First-principles data

TaTiN2 (I41/amd), interstitial germanium (Ge_i) diffusion, ordered phase of the alloy by PBEsol on r2SCAN geometries (remark: not checked against measurements) → migration energy for three-dimensional diffusion 1.96 eV, solution energy at the highest saddle point, relative to bulk Ge 11.52 eV, relative energy of the true interstitial configuration, referenced to the most stable configuration with the atom on a host site 1.36 eV, direct interstitial hopping barrier (no intermediate substitutional configuration) 0.92 eV
Zr (P63/mmc), vacancy-mediated zinc diffusion, substitutional on the Zr site, paired with V_Zr by PBEsol on r2SCAN geometries (remark: not checked against measurements) → in-plane migration barrier, (001) plane 0.88 eV, upper bound on the migration barrier for three-dimensional diffusion 0.95 eV, E_saddle,max (solute hops) − E_min (solute–vacancy pair) 0.88 eV, E_b(solute–vacancy), with E_b > 0 for attraction 0.03 eV